crystal & case & functional & remark & activation energy of non-dissociative desorption at 250 °C (Arrhenius) [eV] & decadic logarithm of the molecular desorption rate constant in s⁻¹ at 150 °C & decadic logarithm of the molecular desorption rate constant in s⁻¹ at 250 °C & decadic logarithm of the molecular desorption rate constant in s⁻¹ at 350 °C \\
\hline
a-SiO$_2$ with a surface OH coverage of 4.1 per nm² & triethylaluminium adsorbed on a full inhibitor layer of (dimethylamino)trimethylsilane (bound by SiMe3(NMe2) + H* → SiC3H9* + C2H7N; 2.8 per nm²), less one molecule per cell,, A = 1.45 nm² per cell & transition-state theory on optB88-vdW//r2SCAN+rVV10 & not checked against measurements; one patch of a glass that a learned potential made; the slab has a lower form; with estimated vibrations & 1.15 & 5.7 & 8.4 & 10.1 \\